Q: What does r²SCAN give for interstitial Cu in MgAl2O4 spinel (Fd-3m) (remark: this charge state isn't settled)?
A: The distance from the Cu atom to its nearest neighbour, O (charge +3) is 1.89 Å, the distance from the Cu atom to its nearest neighbour, O (charge +1) is 1.84 Å, the distance from the Cu atom to its nearest neighbour, O (charge 0) is 1.85 Å and the distance from the Cu atom to its nearest neighbour, O (charge -1) is 1.94 Å.

Q: What does rev-vdW-DF2 give for solid Ru(C5Me5)(CO)2Cl (molecular crystal, space group P21/c, 4 formula units per primitive cell)?
A: The mean Ru-Cl bond length is 2.434 Å, the mean Ru-C bond length is 2.147 Å, the shortest intermolecular Cl-H contact is 2.66 Å, the shortest intermolecular C-H contact is 2.76 Å, the shortest intermolecular H-H contact is 2.27 Å and the shortest intermolecular Ru-O contact is 4.22 Å.

Q: What does r2SCAN+rVV10 give for monoclinic (P21/c) Hf0.5Zr0.5O2 with N on 1.56% of the anion sites and F on 1.56% of the anion sites (fully relaxed Hf16Zr16O62NF supercell, one special quasi-random structure)?
A: The density is 7.976 g/cm³ and the effective polar phonon frequency is 350 cm-1.

Task: estimate the HISS + transition-state theory with a kT/h prefactor result for a Si dangling bond (backed by three N) near the interface of Si3N4 on the polar faces of GaN (1.0 Å into the amorphous Si3N4 from interface 2, the N face, (000-1), of GaN against Si3N4, total charge 0, reaction: Si• + H2O → Si-OH + H) (remark: one path at one site in one model; the released atom ends up bonded, not free; not checked against measurements).
Answer: log10 of the zero-point-corrected forward rate per second (at 125 °C) 6.1 and log10 of the zero-point-corrected forward rate per second (at 400 °C) 9.1